Calculated properties

According to CCSD(T)//ωB97X-D3(BJ), Cl⁺ fragment ion production via e⁻ + TiH<sub>2</sub>Cl → TiH<sub>2</sub> + Cl⁺ + 2e⁻ in the gas phase (remark: not checked against measurements) has a thermodynamic threshold energy at 0 K of 17.74 eV.

According to B2GP-PLYP-D3(BJ)//ωB97X-D3(BJ), dissociative ionization of gaseous GaCl(OH)<sub>2</sub> by electron impact to give GaCl(OH) + OH⁺ + 2 e⁻ (remark: not checked against measurements) has a thermodynamic threshold energy at 0 K of 17.23 eV.

At the B2GP-PLYP-D3(BJ)//ωB97X-D3(BJ) level, the gas-phase dissociative electron attachment e⁻ + HfCp(NMe2)2 → HfCp(NMe2)⁻ + NMe2 (remark: not checked against measurements; spin-contaminated) shows a thermodynamic threshold energy at 0 K of 3.75 eV.

At the r2SCAN-D4//ωB97X-D3(BJ) level, the gas-phase dissociative ionization e⁻ + CoCp(CO)2 → Co(CO)2⁺ + Cp + 2 e⁻ (remark: not checked against measurements) shows a thermodynamic threshold energy at 0 K of 11.12 eV.

At the PBE0-D3(BJ)//ωB97X-D3(BJ) level, the gas-phase dissociative electron attachment e⁻ + CH2(SiMe3)2 → (CH3)3SiCHSi(CH3)3⁻ + H (parent molecule: bis(trimethylsilyl)methane) (remark: not checked against measurements) shows a thermodynamic threshold energy at 0 K of 2.67 eV.

At the B2GP-PLYP-D3(BJ)//ωB97X-D3(BJ) level, the gas-phase ion-pair formation e⁻ + RhCp(C2Me2) → RhCp⁻ + MeC≡CMe⁺ + e⁻ (C2Me2: 2-butyne) (remark: not checked against measurements; the double hybrid and the other functionals disagree) shows a thermodynamic threshold energy at 0 K of 11.71 eV.

At the CCSD(T)//ωB97X-D3(BJ) level, the gas-phase ion-pair formation e⁻ + SiH2(PMe3) → SiH(PMe3)⁺ + H⁻ + e⁻ (remark: not checked against measurements) shows a thermodynamic threshold energy at 0 K of 8.74 eV.

At the B2GP-PLYP-D3(BJ)//ωB97X-D3(BJ) level, the reaction AlH<sub>2</sub>(AsH<sub>3</sub>)(g) + e⁻ → AlH<sub>2</sub>⁻(g) + AsH<sub>3</sub>⁺(g) + e⁻ (remark: not checked against measurements) shows a thermodynamic threshold energy at 0 K of 9.17 eV.

According to PBE0-D3(BJ)//ωB97X-D3(BJ), the gas-phase ion-pair formation e⁻ + SeO2F2 → SeOF2⁺ + O⁻ + e⁻ (remark: not checked against measurements) has a thermodynamic threshold energy at 0 K of 12.47 eV.

At the r2SCAN-D4//ωB97X-D3(BJ) level, the gas-phase ion-pair formation e⁻ + HfCl3(StBu) → HfCl2(StBu)⁺ (rearranged) + Cl⁻ + e⁻ (remark: not checked against measurements) shows a thermodynamic threshold energy at 0 K of 8.09 eV.

According to r2SCAN-D4//ωB97X-D3(BJ), the gas-phase ion-pair formation e⁻ + Rh(NMe2) → Rh⁺ + NMe2⁻ + e⁻ (remark: not checked against measurements; an atom's spin-orbit lowering may be too small) has a thermodynamic threshold energy at 0 K of 9.55 eV.

According to B2GP-PLYP-D3(BJ)//ωB97X-D3(BJ), the gas-phase dissociative electron attachment e⁻ + InCl(NEt2) → In(NEt2)⁻ + Cl (remark: not checked against measurements) has a thermodynamic threshold energy at 0 K of 2.32 eV.

According to ωB97M-V//ωB97X-D3(BJ), the gas-phase ion-pair formation e⁻ + SnH3 → SnH2⁺ (as loosely held pieces) + H⁻ + e⁻ (remark: not checked against measurements) has a thermodynamic threshold energy at 0 K of 8.99 eV.

According to CCSD(T)//ωB97X-D3(BJ), the gas-phase dissociative electron attachment e⁻ + SeMeBr → SeBr + CH3⁻ (remark: not checked against measurements) has a thermodynamic threshold energy at 0 K of 2.49 eV.

According to B2GP-PLYP-D3(BJ)//ωB97X-D3(BJ), the gas-phase dissociative electron attachment e⁻ + BH2(NEtMe) → BH(NEtMe)⁻ + H (remark: not checked against measurements) has a thermodynamic threshold energy at 0 K of 4.65 eV.

According to CCSD(T)//ωB97X-D3(BJ), the gas-phase dissociative ionization e⁻ + EtCOMe → CH3CH2C(O)CH2⁺ (rearranged) + H + 2 e⁻ (parent molecule: 2-butanone) has a thermodynamic threshold energy at 0 K of 10.72 eV.

According to B2GP-PLYP-D3(BJ)//ωB97X-D3(BJ), the gas-phase dissociative ionization e⁻ + C4F10 → n-C3F7⁺ + CF3 + 2 e⁻ (parent molecule: decafluorobutane) (remark: this method's mean absolute error is over its lab check's limit) has a thermodynamic threshold energy at 0 K of 12.91 eV.

At the CCSD(T)//ωB97X-D3(BJ) level, Br⁺ fragment ion production via e⁻ + MoO<sub>2</sub>Br<sub>2</sub> → MoO<sub>2</sub>Br + Br⁺ + 2e⁻ in the gas phase (remark: not checked against measurements; some of this molecule's thresholds have a large triples correction) shows a thermodynamic threshold energy at 0 K of 15.25 eV.

According to PBE0-D3(BJ)//ωB97X-D3(BJ), the gas-phase ion-pair formation e⁻ + OPh → Ph⁺ + O⁻ + e⁻ (parent molecule: phenoxyl radical) (remark: not checked against measurements) has a thermodynamic threshold energy at 0 K of 12.32 eV.

According to PBE0-D3(BJ)//ωB97X-D3(BJ), the gas-phase dissociative ionization e⁻ + RuOBr → RuBr⁺ + O + 2 e⁻ (remark: not checked against measurements; a ground state's spin is unsure) has a thermodynamic threshold energy at 0 K of 12.59 eV.

At the CCSD(T)//ωB97X-D3(BJ) level, H-atom loss on electron ionization of gaseous SnH(NH<sub>2</sub>)<sub>2</sub> (products: Sn(NH<sub>2</sub>)<sub>2</sub>⁺ + H + 2 e⁻) (remark: not checked against measurements) shows a thermodynamic threshold energy at 0 K of 9.54 eV.

According to ωB97M-V//ωB97X-D3(BJ), dissociative electron attachment to gas-phase MoF<sub>5</sub>(OH) forming OH⁻ and MoF<sub>5</sub> (remark: not checked against measurements) has a thermodynamic threshold energy at 0 K of 0.94 eV.

At the r2SCAN-D4//ωB97X-D3(BJ) level, the gas-phase dissociative electron attachment e⁻ + SnCl2(CO) → SnCl2⁻ + CO (remark: not checked against measurements) shows a thermodynamic threshold energy at 0 K of -1.46 eV.

According to r2SCAN-D4//ωB97X-D3(BJ), the gas-phase dissociative ionization e⁻ + CBr3I → CBr2I + Br⁺ + 2 e⁻ has a thermodynamic threshold energy at 0 K of 13.88 eV.

At the PBE0-D3(BJ)//ωB97X-D3(BJ) level, the gas-phase ion-pair formation e⁻ + HfCl3(OtBu) → HfCl2(OtBu)⁺ + Cl⁻ + e⁻ (remark: not checked against measurements) shows a thermodynamic threshold energy at 0 K of 8.64 eV.

At the CCSD(T)//ωB97X-D3(BJ) level, the gas-phase dissociative ionization e⁻ + HfOF2 → HfF2⁺ + O + 2 e⁻ (remark: not checked against measurements) shows a thermodynamic threshold energy at 0 K of 14.60 eV.

According to PBE0-D3(BJ)//ωB97X-D3(BJ), the gas-phase dissociative electron attachment e⁻ + P(vinyl)3 → P(vinyl)2 + C2H3⁻ (remark: not checked against measurements) has a thermodynamic threshold energy at 0 K of 2.49 eV.

At the B2GP-PLYP-D3(BJ)//ωB97X-D3(BJ) level, the gas-phase dissociative electron attachment e⁻ + NiF2 → NiF + F⁻ (remark: not checked against measurements) shows a thermodynamic threshold energy at 0 K of 1.34 eV.

At the r2SCAN-D4//ωB97X-D3(BJ) level, Cl-atom loss on electron ionization of gaseous SnCl<sub>3</sub>I (products: SnCl<sub>2</sub>I⁺ + Cl + 2 e⁻) (remark: not checked against measurements) shows a thermodynamic threshold energy at 0 K of 11.78 eV.

At the B2GP-PLYP-D3(BJ)//ωB97X-D3(BJ) level, the reaction SiH<sub>3</sub>(NiPr<sub>2</sub>)(g) + e⁻ → SiH<sub>2</sub>(NiPr<sub>2</sub>)⁺(g) + H⁻(g) + e⁻ (remark: not checked against measurements) shows a thermodynamic threshold energy at 0 K of 9.08 eV.

According to CCSD(T)//ωB97X-D3(BJ), dissociative electron capture by gaseous Mo(CO)(PH3) to form the Mo(PH3)⁻ anion and neutral CO (remark: not checked against measurements; some of this molecule's thresholds have a large triples correction; a ground state's spin is unsure; the neutral has a lower form) has a thermodynamic threshold energy at 0 K of 0.84 eV.

According to PBE0-D3(BJ)//ωB97X-D3(BJ), the Cl-loss channel forming In(AsH<sub>3</sub>)⁻ in DEA to gaseous InCl(AsH<sub>3</sub>) (remark: not checked against measurements) has a thermodynamic threshold energy at 0 K of 3.93 eV.